C DB (C3≡C•, central C on a top-layer Si site) near the SiO2/4H-SiC interface (polar faces, model 4), 0.9 Å into the 4H-SiC from interface 1, the Si face, (0001), of 4H-SiC against SiO2, total charge 0, reaction: C-H + H2O → C-OH + H2 by RPBE + transition-state theory with a kT/h prefactor (remark: one path at one site in one model; not checked against measurements) → log10 of the ZPE-corrected forward rate constant in s⁻¹ at 125 °C -40.4, log10 of the ZPE-corrected forward rate constant in s⁻¹ at 400 °C -18.4